First-principles data

NaGe$_{3}$P$_{3}$ (space group No. 26) was studied in DFT-r2SCAN (remark: signs depend on the cell's orientation), where its NLO coefficient d33 equals -27.1 pm/V, its NLO coefficient d32 equals 9.36 pm/V and its NLO coefficient d31 equals -6.20 pm/V. Within DFT-r2SCAN, CdSe (cadmium selenide) (space group No. 160) (remark: signs depend on the cell's orientation) is found to have a NLO coefficient d33 of 33.5 pm/V, a NLO coefficient d31 of -16.1 pm/V and a NLO coefficient d22 of 9.25 pm/V. Nb$_{3}$Sb$_{2}$Te$_{5}$ (space group No. 217) was studied in DFT-r2SCAN (remark: signs depend on the cell's orientation), where its NLO coefficient d14 equals 11.3 pm/V. SrMgSF$_{2}$ (space group No. 99) was studied in DFT-r2SCAN (remark: signs depend on the cell's orientation), where its NLO coefficient d33 equals 1.61 pm/V and its NLO coefficient d31 equals -0.82 pm/V. BaSrCa$_{2}$Sb$_{2}$O (space group No. 107) was studied in DFT-r2SCAN (remark: signs depend on the cell's orientation), where its NLO coefficient d31 equals 13.3 pm/V and its NLO coefficient d33 equals 2.42 pm/V. BaSrMgSb2 (space group Cmc21) was studied in DFT-r2SCAN (remark: signs depend on the cell's orientation), where its NLO coefficient d33 equals -11.5 pm/V, its NLO coefficient d31 equals -7.60 pm/V and its NLO coefficient d32 equals 6.98 pm/V. La$_{2}$WO$_{6}$ (lanthanum tungsten oxide) (space group No. 19) was studied in DFT-r2SCAN (remark: signs depend on the cell's orientation), where its NLO coefficient d14 equals 0.08 pm/V. ordered Mg$_{0.6}$Hg$_{0.4}$Se (space group No. 119) was studied in DFT-r2SCAN (remark: signs depend on the cell's orientation), where its NLO coefficient d31 equals -39.6 pm/V. Within DFT-r2SCAN, ZnScGaO$_{4}$ (zinc scandium gallium oxide) (space group No. 160) (remark: signs depend on the cell's orientation) is found to have a NLO coefficient d22 of -1.09 pm/V, a NLO coefficient d33 of -1.07 pm/V and a NLO coefficient d31 of -0.15 pm/V. SrBi$_{2}$Ta$_{2}$O$_{9}$ (strontium bismuth tantalum oxide) (space group No. 41) was studied in DFT-r2SCAN (remark: signs depend on the cell's orientation), where its NLO coefficient d33 equals -6.27 pm/V, its NLO coefficient d31 equals -4.21 pm/V and its NLO coefficient d32 equals 0.20 pm/V. Within DFT-r2SCAN, AgNO$_{3}$ (space group No. 160) (remark: signs depend on the cell's orientation) is found to have a NLO coefficient d22 of 6.99 pm/V, a NLO coefficient d31 of 3.25 pm/V and a NLO coefficient d33 of 1.06 pm/V. BaNiTeO$_{6}$ (space group No. 149) was studied in DFT-r2SCAN (remark: signs depend on the cell's orientation), where its NLO coefficient d22 equals 12.6 pm/V. BiMg$_{2}$AlO$_{6}$ (bismuth magnesium aluminum oxide) (space group No. 146) was studied in DFT-r2SCAN (remark: signs depend on the cell's orientation), where its NLO coefficient d33 equals 8.10 pm/V, its NLO coefficient d22 equals -6.45 pm/V, its NLO coefficient d11 equals 5.49 pm/V and its NLO coefficient d31 equals -0.50 pm/V. Within DFT-r2SCAN, ordered Mg$_{0.25}$Cd$_{0.75}$Se (space group No. 215) (remark: signs depend on the cell's orientation) is found to have a NLO coefficient d14 of 19.6 pm/V. Within DFT-r2SCAN, SrMgSi$_{2}$P$_{4}$ (space group No. 82) (remark: signs depend on the cell's orientation) is found to have a NLO coefficient d31 of -19.0 pm/V and a NLO coefficient d14 of 9.43 pm/V. Within DFT-r2SCAN, CaB$_{2}$N$_{2}$H$_{10}$ (space group No. 5) (remark: signs depend on the cell's orientation) is found to have a NLO coefficient d22 of 0.37 pm/V, a NLO coefficient d23 of -0.35 pm/V, a NLO coefficient d14 of -0.23 pm/V and a NLO coefficient d16 of 0.09 pm/V. Within DFT-r2SCAN, WOBr$_{4}$ (space group No. 79) (remark: signs depend on the cell's orientation) is found to have a NLO coefficient d33 of -22.0 pm/V and a NLO coefficient d31 of -12.9 pm/V. W$_{3}$Se$_{4}$S$_{2}$ (space group No. 187) was studied in DFT-r2SCAN (remark: signs depend on the cell's orientation), where its NLO coefficient d22 equals -5.58 pm/V. Within DFT-r2SCAN, beta-LaSc3(BO3)4 (space group R32) (remark: signs depend on the cell's orientation) is found to have a NLO coefficient d11 of -2.34 pm/V. Within DFT-r2SCAN, Cu2GaAlSe2S2 (space group C2) (remark: signs depend on the cell's orientation) is found to have a NLO coefficient d23 of -13.0 pm/V, a NLO coefficient d16 of 7.37 pm/V, a NLO coefficient d22 of -5.61 pm/V and a NLO coefficient d14 of -4.46 pm/V. VCoGe (space group F-43m) was studied in DFT-r2SCAN (remark: signs depend on the cell's orientation), where its NLO coefficient d14 equals 142 pm/V. Within DFT-r2SCAN, ordered Mg$_{0.5}$Zn$_{0.5}$F$_{2}$ (space group No. 30) (remark: signs depend on the cell's orientation) is found to have a NLO coefficient d33 of -0.10 pm/V, a NLO coefficient d32 of 0.07 pm/V and a NLO coefficient d31 of -0.05 pm/V. LaNb7O19 (space group P321) was studied in DFT-r2SCAN (remark: signs depend on the cell's orientation), where its NLO coefficient d11 equals 1.08 pm/V. Ag2PbGeS4 (space group Ama2) was studied in DFT-r2SCAN (remark: signs depend on the cell's orientation), where its NLO coefficient d31 equals -25.7 pm/V, its NLO coefficient d32 equals 17.4 pm/V and its NLO coefficient d33 equals -6.84 pm/V.